First-principles data

## Ru diffusion along the bcc Mo Σ5[001](310) STGB
RPBE results
remark: the same calculation in r2SCAN missed its lab check
ΔE_seg (reference: most stable solute site in bulk Mo, negative = segregation favored): -0.64 eV